Computed values

1. CsCu3O2 (space group R-3m), (0001) surface: r2SCAN+U+rVV10 E_vac − E_VBM 2.12 eV
2. CaAl2SiN4 (space group P3_121), (0001) surface: r²SCAN E_vac − E_VBM 4.11 eV
3. TiSn2O6 (space group P4_2/mnm), (1 1 0) surface: r²SCAN E_vac − E_VBM 7.70 eV
4. SiB2S (space group I-42d), (100) surface: r²SCAN E_vac − E_VBM 5.10 eV
5. DyAl3C3 (space group Pnma), (0 1 1) surface: r2SCAN+rVV10 (remark: 4f levels left out) E_vac − E_VBM 4.02 eV
6. SrCaCuScO3S (space group P4/nmm), (1 0 2) surface: r²SCAN E_vac − E_VBM 2.91 eV
7. B-type yttrium oxide, (2 0 -1) surface: r²SCAN E_vac − E_VBM 6.43 eV
8. GdWN3 (space group Pna2_1), (1 0 0) surface: r²SCAN E_vac − E_VBM 5.39 eV
9. 2H-niobium disulfide, (0001) surface: r²SCAN E_vac − E_VBM 6.28 eV
10. K2HgTe (space group P4/mmm), (113) surface: r²SCAN E_vac − E_VBM 3.57 eV
11. Bi2ZnF12 (space group R-3), (0001) surface: r2SCAN+rVV10 E_vac − E_VBM 10.86 eV
12. HfW2N4 (space group Pnnm), (1 0 0) surface: r²SCAN E_vac − E_VBM 2.70 eV
13. Pb2Mn3O8 (space group R-3m), (0001) surface: r2SCAN+U+rVV10 E_vac − E_VBM 5.24 eV
14. AlMo3Si2ON8H3 (space group Cm), (010) surface: r2SCAN+D4 E_vac − E_VBM 4.97 eV
15. magnesium oxide (space group P-6m2), (11-22) surface: r²SCAN E_vac − E_VBM 5.57 eV; vs lab value: MgO (Fm-3m): ionisation energy = 6.7 eV (MIES)
16. sodium bromide (space group F-43m), (1 1 0) surface: r2SCAN+rVV10 E_vac − E_VBM 6.90 eV
17. pyrite-type osmium ditelluride, (1 0 0) surface: r2SCAN+rVV10 E_vac − E_VBM 4.91 eV
18. KLi2VTe4 (space group I-42m), (100) surface: r2SCAN+rVV10 E_vac − E_VBM 5.59 eV
19. CdGa2SiAs4 (space group I-42m), (1 0 2) surface: r2SCAN+rVV10 E_vac − E_VBM 5.25 eV
20. LiAl2TaW2N6 (space group Cmc2_1), (0 1 0) surface: r²SCAN E_vac − E_VBM 3.77 eV
21. La2W2O9 (space group Pbcn), (0 1 0) surface: r²SCAN E_vac − E_VBM 7.02 eV
22. Ag3PSe4 (space group Pmn2_1), (0 1 0) surface: r²SCAN E_vac − E_VBM 5.28 eV
23. NaAgAl2O4 (space group P-3m1), (01-12) surface: r2SCAN+rVV10 E_vac − E_VBM 4.78 eV
24. RaCN2 (space group R-3m), (01-12) surface: r2SCAN+rVV10 E_vac − E_VBM 3.90 eV
25. indium monoxide (space group I4/mmm), (1 0 1) surface: r²SCAN E_vac − E_VBM 5.29 eV
26. wurtzite indium nitride, (10-10) surface: r2SCAN+rVV10 E_vac − E_VBM 5.27 eV
27. Sr2CdS3 (space group P-3m1), (01-12) surface: r²SCAN E_vac − E_VBM 4.90 eV
28. Sn4TeSe3 (space group P2_13), (1 0 0) surface: r2SCAN+rVV10 E_vac − E_VBM 4.92 eV
29. gallium nitride (space group R-3), (11-20) surface: r²SCAN E_vac − E_VBM 5.71 eV; vs lab value: GaN (P63mc): ionisation energy = 7.5 eV (p-type; sum of electron affinity and band gap)
30. NaScHfSe4 (space group P2_1/m), (0 0 1) surface: r²SCAN E_vac − E_VBM 3.55 eV
31. Cs2(N3)I (space group P4/mbm), (112) surface: r2SCAN+rVV10 E_vac − E_VBM 4.98 eV
32. K3SeF (space group Pnma), (1 0 0) surface: r²SCAN E_vac − E_VBM 2.56 eV